Computed values

## Al(CH3CH(CH2)CH3)3 adsorbed on Al-terminated RuAl(100) precovered with 1.9 (EtCp) per nm², 1.61 nm² cell
rev-vdW-DF2 results
remark: the layer rearranges into a lower form than its reference
longest Al-C bond length in the adsorbate: 2.01 Å
longest C-C bond length in the adsorbate: 1.54 Å